{"compound": "Ni21Zn2B6", "space_group": "Fm-3m", "method": "r²SCAN", "d(log moment)/d(log volume)": 4.50, "bulk modulus (K) [GPa]": 235}
{"compound": "La3Bi2Te", "space_group": "Immm, #71", "method": "r2SCAN+rVV10", "mean Bader atomic volume of lanthanum [Å^3]": 25.1, "mean Bader atomic volume of bismuth [Å^3]": 46.7, "mean Bader atomic volume of tellurium [Å^3]": 44.2}
{"compound": "Y2MgGa2", "space_group": "P4/mbm, #127", "method": "r²SCAN", "shear modulus G [GPa]": 45.4, "Young's modulus [GPa]": 111, "Poisson's coefficient ν": 0.22, "density ρ [g/cm^3]": 4.86, "bulk modulus (K) [GPa]": 66.8, "A^U": 1.1}
{"compound": "Ba2MgAu6Si", "space_group": "R-3m, #166", "method": "r²SCAN", "D(E_F) with spin-orbit interaction [per eV per atom]": 0.38}
{"compound": "Nb3Ag2", "space_group": "I4/mmm, #139", "method": "r²SCAN", "occupation n_4d per Nb atom": 4.3, "Nb 4d-band center vs. E_F (occupied states) [eV]": -1.88, "occupation n_4d per Ag atom": 9.7, "Ag 4d-band center vs. E_F (occupied states) [eV]": -5.23}
{"compound": "Tm2NiSn6", "space_group": "Cmmm, #65", "system": "119Sn Mössbauer spectrum", "method": "r²SCAN", "average Mössbauer isomer shift (IS) referenced to CaSnO3 or SnO2 [mm/s]": 2.06}
{"compound": "Pd2CuSn", "space_group": "P4/mmm", "system": "119Sn Mössbauer spectrum", "method": "r²SCAN", "isomer shift at Sn nuclei (CaSnO3 or SnO2 standard) [mm/s]": 1.56, "quadrupole splitting ΔE_Q of Sn [mm/s]": 0.35, "electric field gradient V_zz at Sn [×10²¹ V/m²]": -4.17, "quadrupole asymmetry parameter for tin": 0.00}
{"compound": "CdZnO2", "space_group": "R3m, #160", "method": "HSE06", "calculated band gap E_g [eV]": 1.4}